Simulation summary

crystal, system, theory, remark, initial-state O 1s core-level binding energy shift relative to the O average in the defect-free film [eV], "O 1s binding energy shift without final-state effects, relative to the same atom in the absence of the defect [eV]"
amorphous InGaZnO4, "O atom (bonded to 1 In, 1 Ga and 2 Zn; 3.50 Å from the defect) at an O vacancy holding one H (charge -1; as H on metal; the missing O was bonded to 1 Ga and 3 Zn; nearest metals Zn at 1.8 Å, Zn at 1.9 Å, Zn at 2.0 Å, Ga at 3.0 Å and In at 3.3 Å)", DFT (r2SCAN), "not checked against measurements; a learned potential made the glass; it may ionize in a larger cell; metals trap two of the electrons, and in HSE06 such forms are almost never as stable as charge +1; without the cell's charged background, about 0.2 eV higher per unit of positive charge; with the core hole its sign may differ", 0.14, -0.57